formula, method, work of separation [J/m²], shortest distance across [Å], interface dipole [eV]
SrAgP(10-12)/Rb2CaH4(001) stack, r2SCAN+rVV10, 0.51, 1.85, 2.28